DFT results

DFT-PBE gives the point defect Si_As in lucabindiite (KAs4O6Cl) (1 out of 12) a total magnetization of the cell of 1 μB and a largest local spin magnetic moment μ_spin of 0.264 μB.